{"formula": "Mg2AsH", "sg": "R-3m", "xc": "GGA-PBEsol", "mean atomic volume [Å³ per atom]": 21.9}
{"formula": "Cd2SeTe2Zn", "sg": "I-4m2", "xc": "r²SCAN", "lowest ω_opt(Γ) (< 0 if imaginary) [cm⁻¹]": 40.57}
{"formula": "Br3CsPb", "sg": "Cmcm", "xc": "r²SCAN", "remark": "without LO-TO splitting", "ω_max(Γ) [cm⁻¹]": 144}
{"formula": "Al5As4N", "sg": "Imm2", "xc": "r²SCAN", "ΔH_f [eV atom⁻¹]": -0.65}
{"formula": "ordered In0.75Ga0.25As", "sg": "R3m", "xc": "r²SCAN", "remark": "without LO-TO splitting", "ω_max(Γ) [cm⁻¹]": 253}
{"formula": "BaInSnZn2", "sg": "I-4m2", "xc": "GGA-PBEsol", "C33 [GPa]": 81.05, "C44 [GPa]": 38.10, "Drude plasma energy ħω_p averaged over directions [eV]": 5.104, "ħω_p,ab [eV]": 5.710, "ω_p ∥ c [eV]": 3.602, "ρ_0λ averaged over transport directions [10⁻¹⁶ Ω m²]": 15.89}
{"formula": "Rb2ScGaBr6", "sg": "R-3", "xc": "HSE", "mean atomic volume [Å³ per atom]": 35.7}
{"formula": "Br6InRb2Sc", "sg": "R-3", "xc": "mTASK", "conduction-band effective mass [m_0]": 1.55}
{"formula": "Br2Cl4CsInZn", "sg": "C2", "xc": "B1WC", "theoretical band gap E_g [eV]": 4.54}
{"formula": "LiSTl", "sg": "P3m1", "xc": "PET-OMat-S (machine-learned potential)", "remark": "without LO-TO splitting", "ω_max(Γ) [cm⁻¹]": 366}
{"formula": "ordered Mg0.25Hg0.75Te", "sg": "Amm2", "xc": "r²SCAN", "remark": "without LO-TO splitting", "ω_max(Γ) [cm⁻¹]": 245}
{"formula": "AlBiO4", "sg": "Cmmm", "xc": "RPA@r²SCAN", "ΔH_f [eV atom⁻¹]": -1.86}
{"formula": "1T-HfSe2", "xc": "rev-vdW-DF2", "lowest ω_opt(Γ) (< 0 if imaginary) [cm⁻¹]": 93.51}
{"formula": "Mo2Ru3Ag2Rh", "sg": "Amm2", "xc": "r²SCAN+SOC", "average DOS within approximately ±0.2 eV of the Fermi level [states/eV per atom]": 0.694}
{"formula": "Ba2ScO3", "sg": "Immm", "case": "+1.5% uniaxial strain along [001]", "xc": "HSE", "remark": "without LO-TO splitting", "ω_max(Γ) [cm⁻¹]": 459}
{"formula": "Be2ZnCdTe4", "sg": "Pm", "xc": "r²SCAN+D3(BJ)-ATM", "remark": "doubtful", "directional harmonic mean hole mass ⟨1/m_h*⟩⁻¹ [m_0]": 0.341}
{"formula": "gamma-TiAl", "sg": "P4/mmm", "case": "-3% uniaxial strain along [001], other dimensions held", "xc": "optB88-vdW", "remark": "without LO-TO splitting", "ω_max(Γ) [cm⁻¹]": 329}
{"formula": "As4Cu2Mg2Sr3", "sg": "P-3m1", "xc": "GGA-PBEsol", "C13 [GPa]": 28.84, "C33 [GPa]": 89.85, "C44 [GPa]": 40.96, "ν (Hill average)": 0.210, "polycrystalline longitudinal sound velocity [km s⁻¹]": 4.830, "v_t (polycrystal) [km s⁻¹]": 2.925}
{"formula": "HgMg5S4Te2", "sg": "R3", "xc": "r²SCAN", "ΔH_f [eV atom⁻¹]": -1.19}
{"formula": "SrCaPt3Zn", "sg": "R3m", "case": "+1.5% uniaxial strain along [1-100]", "xc": "BEEF-vdW", "mean atomic volume [Å³ per atom]": 20.2}
{"formula": "CN2Nb6", "sg": "P-31m", "xc": "HISS+SOC", "mean atomic volume [Å³ per atom]": 13.3}
{"formula": "BaMg2S3", "sg": "Immm", "xc": "SevenNet-l3i5 (machine-learned potential)", "lowest ω_opt(Γ) (< 0 if imaginary) [cm⁻¹]": 63.72}
{"formula": "BeAu2SnS4", "sg": "I-4", "xc": "GGA-PBEsol", "mean atomic volume [Å³ per atom]": 20.3}
{"formula": "SSe5Ti2Zr", "sg": "P3m1", "xc": "HSE06+D3(BJ)", "bulk modulus B_0 [GPa]": 45}